First-principles data

| formula | symmetry | method | lowest zone-center optical phonon frequency (negative if imaginary) [cm⁻¹] |
|---|---|---|---|
| Na2LiSbO4 | P-6m2, #187 | MACE-MPA-0 (machine-learned potential) | 95.86 |